Simulation summary

compound	symmetry	functional	result
monoclinic Y<sub>6</sub>GeAs<sub>2</sub>S<sub>3</sub>	C2/m	r2SCAN	per-atom electron population of the occupied Y(4d) states 2.0; per-atom electron population of the occupied Ge(4s) states 1.3; normalized first moment of the occupied Ge 4s projected density of states about E<sub>F</sub> -8.44 eV; per-atom electron population of the occupied Ge(4p) states 3.2; normalized first moment of the occupied Ge 4p projected density of states about E<sub>F</sub> -1.92 eV; per-atom electron population of the occupied As(4s) states 1.5
tetragonal BaIn<sub>2</sub>Sb	P4mm	r2SCAN+rVV10	per-atom electron population of the occupied Ba(5p) states 6.0; normalized first moment of the occupied Ba 5p projected density of states about E<sub>F</sub> -14.04 eV; per-atom electron population of the occupied In(5s) states 1.4; normalized first moment of the occupied In 5s projected density of states about E<sub>F</sub> -4.81 eV; per-atom electron population of the occupied In(5p) states 1.9; per-atom electron population of the occupied Sb(5s) states 1.7
V2IrGe	P21/m	r2SCAN	per-atom electron population of the occupied V(3d) states 3.9; normalized first moment of the occupied V 3d projected density of states about E<sub>F</sub> -2.17 eV; per-atom electron population of the occupied Ir(5d) states 8.0; normalized first moment of the occupied Ir 5d projected density of states about E<sub>F</sub> -3.73 eV; per-atom electron population of the occupied Ge(4s) states 1.4; normalized first moment of the occupied Ge 4s projected density of states about E<sub>F</sub> -10.21 eV
tetragonal BaCd<sub>2</sub>F<sub>7</sub>	I4/mmm	r2SCAN	per-atom electron population of the occupied Ba(5p) states 5.9; normalized first moment of the occupied Ba 5p projected density of states about E<sub>F</sub> -8.26 eV; per-atom electron population of the occupied Cd(4d) states 9.9; normalized first moment of the occupied Cd 4d projected density of states about E<sub>F</sub> -4.78 eV; per-atom electron population of the occupied F(2p) states 5.7; normalized first moment of the occupied F 2p projected density of states about E<sub>F</sub> -1.48 eV
monoclinic Ni<sub>5</sub>Pt<sub>2</sub>Cu<sub>2</sub>	C2/m	r2SCAN	per-atom electron population of the occupied Ni(3d) states 8.8; normalized first moment of the occupied Ni 3d projected density of states about E<sub>F</sub> -2.09 eV; per-atom electron population of the occupied Pt(5d) states 9.1; normalized first moment of the occupied Pt 5d projected density of states about E<sub>F</sub> -3.84 eV; per-atom electron population of the occupied Cu(3d) states 9.7; normalized first moment of the occupied Cu 3d projected density of states about E<sub>F</sub> -2.84 eV
cubic Ni<sub>23</sub>B<sub>6</sub>	Fm-3m	r2SCAN	per-atom electron population of the occupied Ni(3d) states 8.8; normalized first moment of the occupied Ni 3d projected density of states about E<sub>F</sub> -2.17 eV; per-atom electron population of the occupied B(2p) states 2.8; normalized first moment of the occupied B 2p projected density of states about E<sub>F</sub> -4.89 eV
hexagonal Ta<sub>5</sub>Ge<sub>3</sub>C	P6<sub>3</sub>/mcm	r2SCAN	per-atom electron population of the occupied C(2p) states 3.3; normalized first moment of the occupied C 2p projected density of states about E<sub>F</sub> -4.81 eV
monoclinic Ca<sub>2</sub>LaSbO<sub>6</sub>	P2<sub>1</sub>/c	r2SCAN	per-atom electron population of the occupied Sb(5p) states 1.1; mean energy of the filled antimony 5p states measured from the valence band edge -3.94 eV; per-atom electron population of the occupied O(2p) states 5.1; mean energy of the filled oxygen 2p states measured from the valence band edge -1.70 eV